Calculated properties

At the LAK level, hexagonal tetraphosphorus decaoxide shows a calculated band gap of 6.51 eV. Experiment gives P4O10 (amorphous) an optical gap of 8.6 eV (UV absorption edge).